SbSI in Pnma by HSE06@PBE → calculated smallest valence-to-conduction band gap at the same k-point 2.326 eV; vs experimental value: smallest direct gap = 1.88 eV (paraelectric, along c, 298 K, E parallel to c, absorption edge)
Sn₃Se₅S, free-standing 2D crystal by HSE06 → calculated smallest valence-to-conduction band gap at the same k-point 1.908 eV
ordered Cd₀.₅Hg₀.₅Se₀.₅Te₀.₅ in P3m1, uniaxially strained by -0.5% along [0001] by HSE06 → calculated smallest valence-to-conduction band gap at the same k-point 0.257 eV
Al₂Se₃ in R3, +2.25% isotropic strain within the (0001) plane by GLLB-SC → calculated smallest valence-to-conduction band gap at the same k-point 2.537 eV; vs experimental value: unstrained Al2Se3 (defect wurtzite, P63mc): band gap = 3.1 eV (300 K)
ScGa₂N₃ in P6₃mc by HSE06 → calculated smallest valence-to-conduction band gap at the same k-point 3.209 eV
ordered Sn₀.₅Si₀.₅O₂ in Cmmm, +2% isotropic strain within the (001) plane by HSE06@PBE → calculated smallest valence-to-conduction band gap at the same k-point 3.705 eV
Ge₂Bi₂Te₅ in Cm, -2.4% isotropic strain within the (001) plane by HSE06@PBE (remark: doubtful: the k-points may have missed a band edge, or a crossing of bands) → calculated smallest valence-to-conduction band gap at the same k-point 0.518 eV
ordered Ga₀.₅Al₀.₅N in P3m1, +1.5% isotropic strain within the (0001) plane by HSE06@PBE → calculated smallest valence-to-conduction band gap at the same k-point 3.607 eV